Simulation summary

At the B3LYP level, CuNbO3 [C2/m] shows a computed VBM–CBM gap of 2.63 eV. In experiments on it, the band gap is 2.0 eV (approximate value).
At the DFT-HSE06 level, Ta4Fe2NiPtSn4 [I-4] shows a V/N of 18.0 Å³ per atom.
According to TASK, Ba2PtCuSb2 [P-6m2] (+1.5% biaxial strain in the (0001) plane) has a density of states within about 0.2 eV of the Fermi energy of 0.421 states/eV per atom.
At the HSEsol+SOC level, Hf1 Zn5 Zr4 [P4/mmm] (uniaxial [100] strain of -1.6%) shows a computed VBM–CBM gap of 0.00 eV.
At the DFT-PBEsol level, Fe2 Ni5 Pd1 [Pbam] (under biaxial strain of -1% in the (001) plane) shows a V/N of 11.1 Å³ per atom.
According to DFT-r2SCAN, Ag1 Cu1 Li3 Y3 Zn1 [P-6] has a V/N of 21.4 Å³ per atom.
According to rev-vdW-DF2, S1 Se2 Sn3 Te3 [P3m1] has a computed VBM–CBM gap of 0.00 eV.
According to HSE06@PBE, Cl10 K1 Li1 Sn4 [I422] has a computed VBM–CBM gap of 3.75 eV.